- hydroxylated anatase TiO2(001), with 4.7 terminal OH per nm², reaction O-H* + Ti(NMe2)4 → O-Ti(NMe2)3* + HNMe2 (first ligand exchange), 1.28 nm² cell: r2SCAN+rVV10 (remark: not checked against measurements) E(separated products) − E(separated reactants) -1.34 eV, energy change from the separated reactants to the separated products, at the energetically preferred site found -1.63 eV, energy of the adsorbed products relative to the separated reactants, before desorption -2.03 eV, E_des (product) 0.69 eV